DFT results

At the r2SCAN+rVV10 level, Fe_3/MgO(100) (clean surface) (lowest flat-lying form) (remark: its magnetic state differs between methods; the flat form isn't level) shows a shortest intracluster Fe–Fe distance of 2.30 Å, a minimum distance to surface O atoms of 2.02 Å, a Bader net charge on the supported cluster (positive = electron-deficient) of -0.14 e, a net Hirshfeld spin moment of the cluster of 11.4 μB and an adhesion energy relative to the free cluster frozen in its supported geometry (positive = bound) of 2.47 eV.